Simulation summary

the reaction AlH3(N(CH3)3)* → AlH3* + N(CH3)3* on Al/Cu-terminated θ-CuAl2(101) was studied in rev-vdW-DF2 (remark: this method puts whole depositions too far uphill; a bond is so stretched that an adsorbate may be little more than its pieces), where its reaction energy with each species adsorbed separately equals -0.05 eV. The reaction ZrCp(NMe2)3 → Zr(C5H5)(NMe2)2* + NMe2* (dissociative adsorption) on clean monoclinic HfO<sub>2</sub>(-111) (1.31 nm² surface cell) was studied in HSE06-D3(BJ)//r2SCAN+rVV10 (remark: not checked against measurements), where its reaction energy relative to the separated reactants equals -3.67 eV. decomposition of adsorbed CCHCHCHCO to adsorbed CHCHCHC and adsorbed CO on the Rh(100) surface was studied in RPBE//rev-vdW-DF2 (remark: not checked against measurements), where its reaction energy with each species adsorbed separately equals -0.93 eV. Within RPBE//rev-vdW-DF2, the reaction CH3CHCH* → CH3CCH* + H* on Al-terminated D023-ZrAl3(110) (remark: not checked against measurements) is found to have a reaction energy with each species adsorbed separately of 0.28 eV. Within RPBE//rev-vdW-DF2, the elementary step Ni(CO)<sub>4</sub>* → Ni(CO)<sub>3</sub>* + CO* on NiAl(110) with mixed Al/Ni termination (remark: this method puts whole depositions too far uphill) is found to have a reaction energy with each species adsorbed separately of -0.50 eV. the reaction Hf(NH2)I* → Hf(NH2)* + I* on Hf/N-terminated HfN(100) was studied in rev-vdW-DF2 (remark: this method puts whole depositions too far uphill), where its reaction energy with each species adsorbed separately equals 0.92 eV. the reaction cyclo[CH2CH2CH2CH2CHCH]* → cyclo[CH2CH2CH2CHCHCH]* + H* on Si/Ti-terminated C54-TiSi2(131) (axes a < b < c) was studied in RPBE//rev-vdW-DF2 (remark: not checked against measurements), where its reaction energy with each species adsorbed separately equals 0.34 eV. Within RPBE//r2SCAN+rVV10, the ligand transfer O* + CF4 → O-CF3* + F*, which hands F to a top Y atom (originally bonded to 5 O) on clean Y<sub>2</sub>O<sub>3</sub>(111), bixbyite (D5_3) structure (1.94 nm² surface cell) (remark: not checked against measurements; the ligand ends on another atom) is found to have a reaction energy from the separated reactants to the product of -2.52 eV.